DFT results

Q: What does vdW-DF-C09 give for a two-dimensional crystal of ZrSSe (P3m1) (3-layer) (remark: doubtful)?
A: The EA is 5.2 eV.